First-principles data

Q: What does PET-OMat-S (machine-learned potential) give for BInP2 (space group P3m1)?
A: The energy of formation is 0.1 eV/atom.

Q: What does GGA-PBEsol give for ordered Hf0.5Zr0.5C (space group P4/mmm)?
A: The energy of formation is -1.0 eV/atom.

Q: What does GGA-PBE give for O6ScSn2Ta (space group Amm2) (remark: doubtful: it includes the strain energy of another functional's geometry)?
A: The energy of formation is -2.4 eV/atom.

Task: estimate the GGA-PBE result for ErMn4Sn2 (space group I4/mcm).
Answer: energy of formation 0.1 eV/atom

Q: What does GGA-PBEsol give for MgGeAs2 (space group Pna21)?
A: The energy of formation is -0.2 eV/atom.

Task: estimate the LAK result for CaLu2S4 (space group Fd-3m) (remark: doubtful: it includes the strain energy of another functional's geometry).
Answer: energy of formation -2.4 eV/atom

Q: What does MS2 give for F2HfTe (space group P4/mmm)?
A: The energy of formation is -2.3 eV/atom.

Task: estimate the SevenNet-l3i5 (machine-learned potential) result for RuIr (space group Pm-3m).
Answer: energy of formation 0.2 eV/atom